DFT results

1. TaN(100) (cubic, clean, distorted), surface Ta atom (bonded to 5 N, and to Si of the adsorbate; 0.6 Å below the adsorbate-free surface's top heavy atom) beside reacted SiH2Cl2 (split into ClH2Si (on Ta) and Cl (on Ta)), coverage 0.65 per nm²: r2SCAN ΔSCF on r2SCAN+rVV10 geometries (remark: its lab check passed, but had no case like this; the thin slab distorts; the surface is metastable, as it has a lower form; the slab is probably too thin, so it may be 0.4 eV off; other products may be lower) ΔEB(Ta 4f7/2) relative to the substrate line -0.43 eV, Ta 4f7/2 BE shift from the substrate line (initial-state part only) -0.55 eV, final-state term of ΔEB(Ta 4f7/2) relative to the substrate peak 0.12 eV